Simulation summary

ordered MgSn₀.₅Ge₀.₅N₂ (Pmn2₁, no. 31), Mg interstitial (Mgᵢ); the study of a defect (r²SCAN, against HSE06's band edges); defect formation enthalpy at mid-gap EF under the growth conditions most favourable to the defect 2.08 eV; interstitial formation energy at mid-gap (elemental reference) 0.78 eV
Cu₂HgGeTeS₃ (Cm, no. 8), Sc-for-Cu substitution (Sc_Cu); the study of a defect (r²SCAN, against HSE06's band edges); defect formation enthalpy at mid-gap EF under the growth conditions most favourable to the defect 1.57 eV
rhombohedral BiAlO3, aluminum-on-bismuth antisite; the study of a defect (r²SCAN, against HSE06's band edges); defect formation enthalpy at mid-gap EF under the growth conditions most favourable to the defect 2.86 eV
forsterite (Mg2SiO4) (Pnma), interstitial Si; the study of a defect (r²SCAN, against HSE06's band edges); defect formation enthalpy at mid-gap EF under the growth conditions most favourable to the defect 4.30 eV; interstitial formation energy at mid-gap (elemental reference) 4.30 eV
SnGe2Si (I-42d), interstitial P; the study of a defect (r²SCAN, against HSE06's band edges); defect formation enthalpy at mid-gap EF under the growth conditions most favourable to the defect 3.08 eV; interstitial formation energy at mid-gap (elemental reference) 2.72 eV
Cd₂Ta₂O₇ (Fd3̄m, no. 227), interstitial Si atom (Siᵢ); the study of a defect (r²SCAN, against HSE06's band edges); defect formation enthalpy at mid-gap EF under the growth conditions most favourable to the defect -1.86 eV; interstitial formation energy at mid-gap (elemental reference) -5.37 eV
Sr₇W₄O₁₉ (C2/m, no. 12), interstitial S atom (Sᵢ); the study of a defect (r²SCAN, against HSE06's band edges); defect formation enthalpy at mid-gap EF under the growth conditions most favourable to the defect 1.02 eV; interstitial formation energy at mid-gap (elemental reference) 0.12 eV
Ca₄Bi₆O₁₃ (Amm2, no. 38), interstitial Cl atom (Clᵢ); the study of a defect (r²SCAN, against HSE06's band edges); defect formation enthalpy at mid-gap EF under the growth conditions most favourable to the defect 2.44 eV; interstitial formation energy at mid-gap (elemental reference) 0.49 eV
ordered Mg₀.₅Hg₀.₅Te (R3m, no. 160), Ag-for-Hg substitution (Ag_Hg); the study of a defect (r²SCAN+rVV10, against HSE06's band edges); defect formation enthalpy at mid-gap EF under the growth conditions most favourable to the defect 0.45 eV; mid-gap defect formation energy minimised over sites and allowed chemical potentials 0.45 eV
beta-MgMoO₄, Mg antisite on the O site (Mg_O); the study of a defect (r²SCAN, against HSE06's band edges, with one trapped carrier's self-interaction removed); defect formation enthalpy at mid-gap EF under the growth conditions most favourable to the defect 2.75 eV
LaBiO₃ (R3c, no. 161), Ca-for-Bi substitution (Ca_Bi); the study of a defect (r²SCAN, against HSE06's band edges); defect formation enthalpy at mid-gap EF under the growth conditions most favourable to the defect -0.59 eV
CsBiHgSe3 (Cmcm), interstitial As; the study of a defect (r²SCAN+rVV10, against HSE06's band edges); defect formation enthalpy at mid-gap EF under the growth conditions most favourable to the defect 0.91 eV; interstitial formation energy at mid-gap (elemental reference) 0.91 eV
Ca₄ZrN₄ (P1̄, no. 2), Y-for-Ca substitution (Y_Ca); the study of a defect (r²SCAN, against HSE06's band edges); defect formation enthalpy at mid-gap EF under the growth conditions most favourable to the defect -0.10 eV
Ba7Sr5Mo4N16 (P21), Tc on Mo's site; the study of a defect (r²SCAN, against HSE06's band edges, with one trapped carrier's self-interaction removed); defect formation enthalpy at mid-gap EF under the growth conditions most favourable to the defect -1.11 eV
CuAu-ordered In₀.₅Ga₀.₅Sb (P4̄m2, no. 115), As-for-Sb substitution (As_Sb); the study of a defect (r²SCAN+rVV10, against HSE06's band edges); defect formation enthalpy at mid-gap EF under the growth conditions most favourable to the defect 0.22 eV
ordered Mg₀.₂₅Hg₀.₅Cd₀.₂₅Te (I4̄2m, no. 121), interstitial Cu atom (Cuᵢ); the study of a defect (r²SCAN+rVV10, against HSE06's band edges); defect formation enthalpy at mid-gap EF under the growth conditions most favourable to the defect 0.67 eV; interstitial formation energy at mid-gap (elemental reference) 0.67 eV